Compound; Space group; Method; a [angstrom]; c-axis length [angstrom]; Density ρ [g/cc]; Average nearest-neighbor distance [angstrom]
La5CSe4; I4, No. 79; r²SCAN; 9.484; 6.049; 6.242; 2.826